{"compound": "silicon monotelluride", "space_group": "Cmc21, no. 36", "system": "-0.75% [001] uniaxial strain", "method": "r2SCAN+rVV10", "strain energy per atom [meV atom⁻¹]": 0.527, "σ_uniaxial (tensile > 0) [GPa]": -0.772}
{"compound": "SrCaNi8Sn4", "space_group": "I422", "method": "DFT (r2SCAN)", "lattice parameter a [Å]": 7.751, "lattice parameter c [Å]": 7.751, "mass density [g/cm^3]": 7.646, "average nearest-neighbor distance [Å]": 2.594, "minimum first-shell coordination distance d_min of Ca [Å]": 3.059, "largest Ca–ligand distance in the first coordination shell [Å]": 3.059}